La2Nb12W3O37 (C2/m) by PBEsol -> magnetic moment per atom 0.00 μB/atom
La3Pt4 (R-3) by r2SCAN -> magnetic moment per atom 0.00 μB/atom